Computed values

RPBE gives the Σ59 symmetric tilt GB with boundary plane (7-13) and tilt axis [11-2] in FCC silver (remark: not checked against measurements) a work of separation into two free surfaces of 0.91 J m-2.

r2SCAN gives hcp Ru (22-49)[1-100] symmetric tilt grain boundary (remark: not checked against measurements) a work of separation into two free surfaces of 4.74 J m-2.

PBEsol predicts that the Σ15 (5-12)[11-2] symmetric tilt grain boundary in fcc Al (remark: not checked against measurements) has a work of separation into two free surfaces of 1.80 J m-2.

RPBE predicts that the beta-Sn [1-10](332) STGB (remark: not checked against measurements) has a work of separation into two free surfaces of 0.53 J m-2.

r2SCAN gives the Σ59 (553)[1-10] symmetric tilt grain boundary in diamond-cubic Si (remark: not checked against measurements; may depend on the cell's size) a work of separation into two free surfaces of 2.89 J m-2.

r2SCAN gives the Σ59 (553)[1-10] symmetric tilt grain boundary in bcc Mo (remark: not checked against measurements) a work of separation into two free surfaces of 4.41 J m-2.

PBEsol predicts that the (311) twin boundary of C11b-MoSi2 (remark: not checked against measurements) has a work of separation into two free surfaces of 3.21 J m-2.

RPBE predicts that the (40-41) twin boundary in WC-type WC (remark: not checked against measurements; a lower structure may exist) has a work of separation into two free surfaces of 3.96 J m-2.

RPBE gives the Σ75 (7-51)[11-2] symmetric tilt grain boundary in CsCl-type IrAl (remark: not checked against measurements) a work of separation into two free surfaces of 2.42 J m-2.

PBEsol gives the Σ57 (227)[1-10] symmetric tilt grain boundary in bcc W (remark: not checked against measurements) a work of separation into two free surfaces of 5.48 J m-2.

PBEsol gives the Σ39 (752)[-111] symmetric tilt grain boundary in CsCl-type RhAl (remark: not checked against measurements) a work of separation into two free surfaces of 3.07 J m-2.

r2SCAN gives the contact between (111)-oriented fcc Cu and (0001)-oriented hcp Ru with an interlayer of 6.8 O atoms per nm² (bottom-up sequence, lattice matching 13:12 (surface cells), largest strain 1.4%, in-plane rotation of close-packed rows 16° per successive crystal) (remark: this method missed its lab check; an idealized interface; the parted faces rebuild; a lower structure may exist) a work of separation at the weakest cut of 1.78 J m-2.

HSE06 gives the (011) twin boundary in the monoclinic phase of ZrO2 (remark: not checked against measurements; the cut leaves faces that lie above the crystal's plain ones; may depend on the cell's size) a work of separation into two free surfaces of 2.64 J m-2.

r2SCAN predicts that the (107)[010] symmetrical tilt grain boundary in C11b WSi2 (remark: not checked against measurements) has a work of separation into two free surfaces of 3.17 J m-2.

PBEsol predicts that the Σ29 (520)[001] symmetric tilt grain boundary in fcc Cu (remark: not checked against measurements) has a work of separation into two free surfaces of 2.93 J m-2.

RPBE predicts that the Σ9 (221) twin boundary in B20 CoSi (remark: not checked against measurements) has a work of separation into two free surfaces of 3.16 J m-2.

PBEsol predicts that the Rh/O/Rh sandwich with fcc (001) leads and an O coverage of 6.9 atoms/nm² (listed in order from bottom to top, close-packed rows aligned in plane) (remark: the same calculation in r2SCAN missed its lab check; an idealized interface; the parted faces rebuild; a lower structure may exist) has a work of separation at the weakest cut of 3.21 J m-2.

HSE06 gives the Σ25 (430)[001] symmetric tilt grain boundary in rock-salt MgO (remark: not checked against measurements; the work of separation may be too high; may not be converged; may depend on the cell's size) a work of separation into two free surfaces of 1.47 J m-2.

RPBE predicts that the Σ3 (110) twist grain boundary in fluorite CoSi2 (remark: not checked against measurements; may include another fault beside the boundary; a lower structure may exist) has a work of separation into two free surfaces of 2.46 J m-2.

PBEsol gives the (112) twin boundary of NiSi in its MnP-type structure (remark: not checked against measurements) a work of separation into two free surfaces of 3.02 J m-2.

r2SCAN predicts that CsCl-structured RuAl(110) on both sides of 7.9 Cl atoms per square nanometre (listed in order from bottom to top, close-packed rows aligned in plane) (remark: this method missed its lab check; an idealized interface; it has moments that may be an artifact) has a work of separation at the weakest cut of 0.38 J m-2.

RPBE predicts that the Σ33 (441)[1-10] STGB in CsCl-type NiAl (remark: not checked against measurements) has a work of separation into two free surfaces of 2.08 J m-2.

RPBE gives the Σ83 (735)[11-2] symmetric tilt grain boundary in rock-salt TiC (remark: not checked against measurements) a work of separation into two free surfaces of 3.03 J m-2.

r2SCAN predicts that hcp Re (11-21)[1-100] symmetric tilt grain boundary (remark: not checked against measurements) has a work of separation into two free surfaces of 7.07 J m-2.